Calculated properties

DFT (PBEsol) gives Fe substituting for Cr in CrCo2Ga [Fm-3m] (1 in 8) a substitution energy E<sub>sub</sub> of -0.40 eV.
optB86b-vdW gives GaAgBaGe<sub>2</sub> [I-4m2, No. 119] (remark: doubtful: it includes the strain energy of another functional's geometry) a formation energy from the elements of -0.42 eV/atom.
DFT (r2SCAN) gives ordered GaP<sub>0.6</sub>As<sub>0.4</sub> [Imm2, No. 44] a hole eff. mass (directional harmonic avg.) of 0.208 m0.
hybrid DFT (HSE06) gives In<sub>Al</sub> (site 2 of 2) in Al<sub>4</sub>Ga<sub>4</sub>PAs<sub>7</sub> [R3, No. 146] (1 of 8 replaced) a calculated widest band gap in the vicinity of the Fermi level of 0.526 eV and a calculated energy separation between the highest filled and lowest empty states of 0.526 eV.
DFT (r2SCAN) gives V<sub>Ge</sub>[0] in Ir<sub>6</sub>YGe<sub>3</sub>Si [P-6m2, No. 187] (vs. pure elements, 33 atoms/cell) an E<sub>f</sub> of 3.22 eV.
r²SCAN+D3(BJ)-ATM gives Ag<sub>Ca</sub> (site 3 of 3) in calcium metagermanate wollastonite (1 of 6 replaced) a net spin magnetic moment per cell of 1 Bohr magnetons and a maximum local spin moment of 0.476 Bohr magnetons.
r²SCAN+D3(BJ) gives the (110) surface of CaPtP [Pmc21] (11.5 Å film) an ionization energy of 3.52 eV.
When undoped C (diamond, Fd-3m) is measured, the band gap is 5.5 eV (bulk). hybrid DFT (HSE06) gives Se substituting for C in C [Fd-3m] (1 in 54) (remark: doubtful: the moment doesn't fit the electron count, so bands are partly filled on this k-mesh) a calculated widest band gap in the vicinity of the Fermi level of 4.087 eV, a calculated energy separation between the highest filled and lowest empty states of 0.000 eV, a net spin magnetic moment per cell of 0.987 Bohr magnetons and a maximum local spin moment of 0.175 Bohr magnetons.
DFT (PBEsol) gives Ta substituting for Zr in Hf2Zr2Al3 [P6/mmm] (1 in 12) a substitution energy E<sub>sub</sub> of 0.78 eV.
HISS predicts that BiRaO<sub>2</sub>I [Cmcm, No. 63] has a calculated minimum direct band gap of 4.542 eV.
MACE-MPA-0 (machine-learned potential) gives V<sub>Ni</sub>[0] (site 1 of 3) in SnNi<sub>7</sub> [P-6m2, No. 187] (24-atom supercell, Ni-rich conditions) an E<sub>f</sub> of 1.68 eV.
DFT (PBEsol) predicts that V<sub>O</sub>[0] (site 6 of 8) in Sn<sub>12</sub>GeSiO<sub>16</sub> [P3m1, No. 156] (vs. pure elements, 30 atoms/cell) has an E<sub>f</sub> of 3.56 eV.
DFT (r2SCAN) predicts that PtIrCaSi<sub>2</sub> [P4/nmm, No. 129] has an electronic density of states near the Fermi level (within about 0.2 eV) of 0.347 states/eV per atom.
DFT (r2SCAN) predicts that Mo<sub>Zr</sub> in Ru<sub>3</sub>ZrC [Pm-3m, No. 221] (1 of 8 replaced) has a cell length a of 4.064 angstrom, an average nearest-neighbor distance at the 12-coordinate dopant site of 2.795 angstrom and a volumetric strain based on volume per atom of -0.606 %.
DFT (r2SCAN) predicts that a two-dimensional crystal of ditungsten trinitride (W<sub>2</sub>N<sub>3</sub>) has a cell length a of 2.894 angstrom and a distance between the outermost atomic planes of 5.137 angstrom.
hybrid DFT (HSE06) gives Ir4Rh5Ni [P4/mmm] a net magnetization of 0.09 μB/atom.
DFT (r2SCAN) predicts that a NbCuO<sub>3</sub>(010) slab [P-1, No. 2] (d<sub>slab</sub> = 18.0 Å) has an E<sub>surf</sub> of 0.75 J/m².
mBEEF gives AuPd [C2/m, No. 12] an electronic density of states near the Fermi level (within about 0.4 eV) of 0.941 states/eV per atom.
DFT (r2SCAN) predicts that Tl<sub>2</sub>SeBr<sub>6</sub> [I4/m, No. 87] has a cell length a of 7.286 angstrom and a cell parameter along the c axis of 10.77 angstrom.
DFT (r2SCAN) predicts that La<sub>Y</sub> in AlZnCuY<sub>3</sub>Mg<sub>3</sub> [P-6, No. 174] (1 of 9 replaced) has a cell length a of 7.512 angstrom, a cell parameter along the c axis of 4.220 angstrom, an average nearest-neighbor distance at the 11-coordinate dopant site of 3.306 angstrom and a volumetric strain based on volume per atom of 1.475 %.
OFR2 gives Pt<sub>3</sub>Sn<sub>2</sub>S<sub>2</sub>Se<sub>8</sub> [P3m1, No. 156] an electronic density of states near the Fermi level (within about 0.4 eV) of 0.138 states/eV per atom.
hybrid DFT (HSE06) predicts that a Zr<sub>2</sub>HfN(010) slab [Immm, No. 71] (d<sub>slab</sub> = 4.4 Å) has an E<sub>vac</sub> − E<sub>F</sub> of 3.20 eV.
hybrid DFT (HSE06) gives Cu3AgO4 [Fmmm] an electronic density of states near the Fermi level (within about 0.4 eV) of 0.272 states/eV per atom, a Voigt–Reuss–Hill shear modulus of 17.60 GPa, a Hill Young's modulus E<sub>H</sub> of 50.63 GPa, a highest Gamma-point phonon wavenumber of the calculated cell of 558.3 1/cm, a formation energy referenced to the P42/mmc phases of AgO and CuO of -42.69 meV/atom and a Poisson's ratio (Hill) of 0.438.
BEEF-vdW gives Ta4IrRuAl6 [#164] an electronic density of states near the Fermi level (within about 0.4 eV) of 0.606 states/eV per atom.
SOGGA11 gives AgCuCl<sub>8</sub> [C2, No. 5] (remark: doubtful: it includes the strain energy of another functional's geometry) a formation energy from the elements of -0.03 eV/atom.
PET-OMat-S (machine-learned potential) predicts that a PdCsBr<sub>3</sub>(010) slab [C2/m, No. 12] (d<sub>slab</sub> = 21.4 Å) has an E<sub>surf</sub> of 0.03 J/m².
DFT (r2SCAN) gives a RuCa<sub>2</sub>H<sub>6</sub>(111) slab [Fm-3m, No. 225] (d<sub>slab</sub> = 16.4 Å) an E<sub>surf</sub> of 0.60 J/m².
HSE12s predicts that AuPt<sub>2</sub>Mg<sub>3</sub> [P4/mmm, No. 123] has an electronic density of states near the Fermi level (within about 0.4 eV) of 0.212 states/eV per atom.
DFT (PBEsol) predicts that a (110)-cut slab of Ag<sub>4</sub>Au (parent-cubic {210} orientation, with a thickness of about 9 Å) has an E<sub>vac</sub> − E<sub>F</sub> of 4.33 eV.
r²SCAN+D3(BJ)-ATM+SOC predicts that a neutral As-on-Ga antisite (site 1 of 4) in Ga2AlN2As [Pm] (24-atom cell) has an electronic density of states near the Fermi level (within about 0.4 eV) of 0.057 states/eV per atom.
DFT (r2SCAN) predicts that Pb<sub>In</sub> (site 2 of 2) in BiIn<sub>3</sub>Te<sub>4</sub> [Pmmn, No. 59] (1 of 12 replaced) has a substitution energy E<sub>sub</sub> of -0.15 eV.
DFT (PBEsol) gives Si31Cl [R3m] a cell length a of 15.41 angstrom and a cell parameter along the c axis of 9.484 angstrom.